DFT results

gadolinium-doped ZrO₂ in the polar Pca2_1 phase, Gd on 6.25% of cation sites with compensating V_O on 1.56% of O sites, (111) film, in-plane biaxial strain +1%, a single quasi-random Zr₃₀Gd₂O₆₃ configuration by r²SCAN+rVV10 => mean Bader charge of Gd 2.22 e, mean Bader charge of Zr 2.69 e, mean Bader charge of O -1.35 e
gadolinium-doped Hf₀.₅Zr₀.₅O₂ in the polar Pca2_1 phase, Gd on 6.25% of cation sites with compensating V_O on 1.56% of O sites, polar-phase (111) in-plane lattice, ε∥ = +2%, this phase in its lowest-energy epitaxial orientation, single quasirandom Hf₁₅Zr₁₅Gd₂O₆₃ supercell by r²SCAN+rVV10 => mean Bader charge of Gd 2.21 e, mean Bader charge of Hf 2.73 e, mean Bader charge of Zr 2.69 e, mean Bader charge of O -1.36 e
O-deficient, Gd-doped monoclinic HfO₂ (P21/c), 6.25% of cation sites holding Gd and 1.56% of O sites empty for charge neutrality, polar-phase (001) in-plane lattice, ε∥ = +1%, this phase in its lowest-energy epitaxial orientation, single quasirandom Hf₃₀Gd₂O₆₃ supercell by r²SCAN+rVV10 => mean Bader charge of Gd 2.20 e, mean Bader charge of Hf 2.72 e, mean Bader charge of O -1.36 e